Simulation summary

## monoclinic ZrO2 [P21/c], N on O's site next to Y on Zr's site, charge +1, spin 1/2, on the O site with 3 Zr at a mean 2.09 Å, about C1 symmetry, nucleus: Zr with 6 O at 2.07 to 2.28 Å and 1 N at 2.28 Å, 2.28 Å from the atom with the most spin
PBEsol on HSE06 geometries results
remark: the isotropic part is numerically unsure by about 3 MHz; the isotropic part lacks core polarization
isotropic ⁹¹Zr HFCC: 7.70 MHz